Computed values

With r2SCAN meta-GGA, we obtain for the CaScO$_4$B(210) surface in No. 62 (terminated by 3 O, with OB beneath) a calculated gap at face of 4.70 eV.